Computed values

trigonal SnInPSe in P3m1 | rev-vdW-DF2 | volume 28 Å³/atom
Rh10SnPb in C2/m | OFR2 | volume 15 Å³/atom
TiNb4 in R-3m | HSE12 | volume 18 Å³/atom
cubic BaLu₂O₄ in Fd3̄m | MACE-MPA-0 (machine-learned potential) | volume 17 Å³/atom